{"compound": "YLu2TaO7", "space_group": "Cmcm", "method": "DFT-r2SCAN", "calculated lowest direct bandgap [eV]": 3.764}